r²SCAN+U predicts that Ag2CoCl6 [P21/c] has an average atomic basin volume of silver from Bader analysis of 17.1 Å³, an average atomic basin volume of cobalt from Bader analysis of 10.9 Å³ and an average atomic basin volume of chlorine from Bader analysis of 27.9 Å³. r2SCAN predicts that Al5O8 [P63mc] has a cell volume per atom of 9.1 Å³ per atom.